Calculated properties

Cu5Au6In (space group P2/m) | DFT (r2SCAN) | average Bader volume of Cu: 11.3 Å3 | average Bader volume of Au: 18.8 Å3 | average Bader volume of In: 14.5 Å3
Br6CeKRb (space group P-31c) | r2SCAN+rVV10 | average Bader volume of Rb: 29.5 Å3 | average Bader volume of K: 22.4 Å3 | average Bader volume of Ce: 18.7 Å3 | average Bader volume of Br: 44.5 Å3
GeMgNi (space group I4/mmm) | DFT (r2SCAN) | average Bader volume of Mg: 6.1 Å3 | average Bader volume of Ni: 14.8 Å3 | average Bader volume of Ge: 25.7 Å3
GeMnO (space group Imm2) | DFT (r2SCAN) | average Bader volume of Mn: 10.6 Å3 | average Bader volume of Ge: 19.6 Å3 | average Bader volume of O: 12.5 Å3
K3O8P2Tb (space group P21/m) | DFT (r2SCAN) | average Bader volume of K: 17.9 Å3 | average Bader volume of Tb: 13.7 Å3 | average Bader volume of P: 2.7 Å3 | average Bader volume of O: 15.2 Å3
C7V8 (space group P4332) | DFT (r2SCAN) | average Bader volume of V: 8.4 Å3 | average Bader volume of C: 10.8 Å3
HfNbS4 (space group C2/m) | r2SCAN+rVV10 | average Bader volume of Hf: 11.9 Å3 | average Bader volume of Nb: 12.3 Å3 | average Bader volume of S: 25.1 Å3
CuPuSe3Tl (space group Cmcm) | r2SCAN+rVV10 | average Bader volume of Tl: 29.4 Å3 | average Bader volume of Cu: 14.1 Å3 | average Bader volume of Pu: 19.6 Å3 | average Bader volume of Se: 30.3 Å3
FePd6Pt3 (space group P21/m) | DFT (r2SCAN) | average Bader volume of Fe: 10.4 Å3 | average Bader volume of Pd: 14.7 Å3 | average Bader volume of Pt: 16.6 Å3
Au(NO2)(NO3)4 (nitronium tetranitratoaurate) (space group P21/c) | r2SCAN+rVV10 | average Bader volume of Au: 17.2 Å3 | average Bader volume of N: 5.8 Å3 | average Bader volume of O: 13.8 Å3
NaNiPu2S4 (space group Cmcm) | DFT (r2SCAN) | average Bader volume of Na: 10.7 Å3 | average Bader volume of Ni: 13.2 Å3 | average Bader volume of Pu: 19.8 Å3 | average Bader volume of S: 28.8 Å3
SSe3Te3Y8 (space group R-3m) | r2SCAN+rVV10 | average Bader volume of Y: 19.3 Å3 | average Bader volume of Te: 41.2 Å3 | average Bader volume of Se: 33.1 Å3 | average Bader volume of S: 27.7 Å3
Bi2K4Zn (space group C2221) | r2SCAN+rVV10 | average Bader volume of K: 26.4 Å3 | average Bader volume of Zn: 35.3 Å3 | average Bader volume of Bi: 68.6 Å3
InSeY2 (space group Cmcm) | r2SCAN+rVV10 | average Bader volume of Y: 17.5 Å3 | average Bader volume of In: 34.3 Å3 | average Bader volume of Se: 33.6 Å3
K2PbS2 (space group P21/c) | r2SCAN+rVV10 | average Bader volume of K: 22.7 Å3 | average Bader volume of Pb: 32.2 Å3 | average Bader volume of S: 37.4 Å3
Sc2Fe3Ru (space group P63/mmc) | DFT (r2SCAN) | average Bader volume of Sc: 11.0 Å3 | average Bader volume of Fe: 15.6 Å3 | average Bader volume of Ru: 21.9 Å3